W(110)-(2×1)-O (θ = 1/2, 3-fold hollow sites), S atom (in C2H5S; bonded to C, and to 3 W of the surface) of reacted EtSH (split into C2H5S (on W) and H (on W)), coverage 0.88 per nm²
functional: PBEsol ΔSCF on r2SCAN+rVV10 geometries
remark: its lab check passed, but had no case like this; other products may be lower
S 2p3/2 BE (vs. E_F, one-point calibration to experiment): 162.62 eV